{"formula": "Mo₃RuC₂N₂", "sg": "P3̄m1, #164", "xc": "r2SCAN", "a-axis length [angstrom]": 2.893, "unit-cell edge length c [angstrom]": 11.18}
{"formula": "Mg₃Pt₁₂Bi", "sg": "P4/mmm, #123", "case": "nickel incorporated on the platinum sublattice (NiPt) (site 3 of 5), 1 out of 24", "xc": "r2SCAN", "a-axis length [angstrom]": 3.967, "unit-cell edge length c [angstrom]": 15.90, "average of the 12 shortest interatomic distances from the doping site [angstrom]": 2.741, "ΔV/V (per-atom volumes) [%]": -0.685}
{"formula": "alpha-P3N5", "sg": "C2/c", "case": "O substituting for N (site 2 of 3), 1 in 20", "xc": "HSE06", "a-axis length [angstrom]": 8.172, "unit-cell parameter b [angstrom]": 5.893, "unit-cell edge length c [angstrom]": 9.092, "average of the 2 shortest interatomic distances from the doping site [angstrom]": 1.645, "ΔV/V (per-atom volumes) [%]": 0.759}
{"formula": "V2CS", "sg": "P63/mmc", "case": "Cr substituting for V, 1 in 16", "xc": "PBEsol", "a-axis length [angstrom]": 3.072, "unit-cell edge length c [angstrom]": 10.65, "average of the 3 shortest interatomic distances from the doping site [angstrom]": 1.990, "ΔV/V (per-atom volumes) [%]": -0.232}
{"formula": "Hf₄AuC₂S", "sg": "P6̄m2, #187", "xc": "PBEsol", "a-axis length [angstrom]": 3.297, "unit-cell edge length c [angstrom]": 12.96}
{"formula": "La₄P₃F", "sg": "Cmmm, #65", "case": "sulfur incorporated on the phosphorus sublattice (SP) (site 2 of 2), 1 out of 12", "xc": "r2SCAN", "remark": "doubtful: the cell may not be fully relaxed", "a-axis length [angstrom]": 8.344, "unit-cell parameter b [angstrom]": 11.74, "unit-cell edge length c [angstrom]": 4.193, "average of the 6 shortest interatomic distances from the doping site [angstrom]": 2.964, "ΔV/V (per-atom volumes) [%]": -0.672}
{"formula": "InSiTe₃", "sg": "P3̄1m, #162", "case": "thallium incorporated on the silicon sublattice (TlSi), 1 out of 6", "xc": "r2SCAN+D3(BJ)", "a-axis length [angstrom]": 7.155, "unit-cell edge length c [angstrom]": 7.152, "average of the 4 shortest interatomic distances from the doping site [angstrom]": 2.748, "ΔV/V (per-atom volumes) [%]": 1.077}
{"formula": "Rb₅AgAs₂", "sg": "R3̄m, #166", "xc": "r2SCAN", "a-axis length [angstrom]": 5.975, "unit-cell edge length c [angstrom]": 28.16}
{"formula": "CoC₁₄N₂H₁₈O₅", "sg": "Pm, #6", "xc": "r2SCAN+rVV10", "a-axis length [angstrom]": 6.110, "unit-cell parameter b [angstrom]": 7.057, "unit-cell edge length c [angstrom]": 10.54, "β angle of the conventional unit cell [deg]": 95.66}
{"formula": "InClBr₂", "sg": "C2, #5", "xc": "r2SCAN+D3(BJ)", "a-axis length [angstrom]": 6.591, "unit-cell parameter b [angstrom]": 11.60, "unit-cell edge length c [angstrom]": 6.574}
{"formula": "GeSiS₃", "sg": "P2₁/c, #14", "xc": "r2SCAN+rVV10", "a-axis length [angstrom]": 7.047, "unit-cell parameter b [angstrom]": 10.50, "unit-cell edge length c [angstrom]": 6.562, "ρ [g/cc]": 2.819, "average nearest-neighbour interatomic distance [angstrom]": 2.179, "β angle of the conventional unit cell [deg]": 107.2}
{"formula": "Bi3Sb3S4Te5", "sg": "P1", "case": "Pb substituting for Bi (next to 3 S and 3 Te), 1 in 6", "xc": "rVV10", "a-axis length [angstrom]": 4.248, "unit-cell parameter b [angstrom]": 10.21, "unit-cell edge length c [angstrom]": 11.29, "average of the 6 shortest interatomic distances from the doping site [angstrom]": 3.144, "ΔV/V (per-atom volumes) [%]": -0.272}
{"formula": "AgAlSnSe4", "sg": "I-4", "case": "Te substituting for Se, 1 in 20", "xc": "HSE06", "a-axis length [angstrom]": 6.036, "unit-cell edge length c [angstrom]": 10.78, "average of the 3 shortest interatomic distances from the doping site [angstrom]": 2.710, "ΔV/V (per-atom volumes) [%]": 1.164}
{"formula": "Co₄Pd₃", "sg": "Immm, #71", "xc": "PBEsol", "a-axis length [angstrom]": 2.622, "unit-cell parameter b [angstrom]": 3.518, "unit-cell edge length c [angstrom]": 18.80, "ρ [g/cc]": 10.63, "average nearest-neighbour interatomic distance [angstrom]": 2.443, "minimum nearest-neighbour distance [angstrom]": 2.350}
{"formula": "CrPd3Au", "sg": "C2/c", "xc": "r2SCAN", "remark": "not the ground state", "a-axis length [angstrom]": 4.793, "unit-cell parameter b [angstrom]": 14.10, "unit-cell edge length c [angstrom]": 4.784, "ρ [g/cc]": 12.24, "average nearest-neighbour interatomic distance [angstrom]": 2.760, "β angle of the conventional unit cell [deg]": 107.5}
{"formula": "Zr₃Cr₂N₅", "sg": "C2/m, #12", "xc": "r2SCAN", "a-axis length [angstrom]": 10.29, "unit-cell parameter b [angstrom]": 3.140, "unit-cell edge length c [angstrom]": 7.721}